Simulation summary

Sr2Rh2GeSi (P4mm) | PET-OMat-S (machine-learned potential) | VRH shear modulus G: 37.12 GPa | Hill Young's modulus EH: 90.64 GPa | second-order elastic constant C11: 120.2 GPa | second-order elastic constant C12: 37.20 GPa | second-order elastic constant C13: 31.97 GPa | second-order elastic constant C33: 66.11 GPa
orthorhombic Ba2OS3Ti (Immm) | SevenNet-0+D3(BJ) (machine-learned potential) | VRH shear modulus G: 36.30 GPa | Hill Young's modulus EH: 95.37 GPa | ν_VRH: 0.314 | polycrystalline P-wave velocity: 5.362 km s⁻¹ | transverse sound velocity vt of the polycrystalline aggregate: 2.794 km s⁻¹ | Debye temperature ΘD from the average sound velocity: 331.3 K
orthorhombic IrTi5 (Cmmm) | PET-OMAD-S (machine-learned potential) | VRH shear modulus G: 37.35 GPa | Hill Young's modulus EH: 102.6 GPa | structural energy difference relative to the C2/m form: 3.94 meV atom⁻¹ | ν_VRH: 0.373 | polycrystalline P-wave velocity: 4.882 km s⁻¹ | transverse sound velocity vt of the polycrystalline aggregate: 2.198 km s⁻¹
monoclinic Al2Ga3N4Sb (Cm) | PET-OMat-S (machine-learned potential) | VRH shear modulus G: 75.51 GPa | Hill Young's modulus EH: 188.0 GPa | ν_VRH: 0.245 | polycrystalline P-wave velocity: 6.472 km s⁻¹ | transverse sound velocity vt of the polycrystalline aggregate: 3.762 km s⁻¹ | Debye temperature ΘD from the average sound velocity: 519.1 K